Calculated properties

Within SevenNet-l3i5 (machine-learned potential), Ag3CuNi2Sn2 (No. 115) (remark: doubtful: it relaxed to a cell whose proportions differ from the given one's by over 8%) is found to have a lowest ω_opt(Γ) (< 0 if imaginary) of 73.62 cm-1.